DFT results

Within PBEsol, delafossite copper aluminum oxide in #166 (temperature: 300) is found to have a rise in the lattice thermal conductivity in PBEsol at 300 K with one isotope of each element of 1.4 %.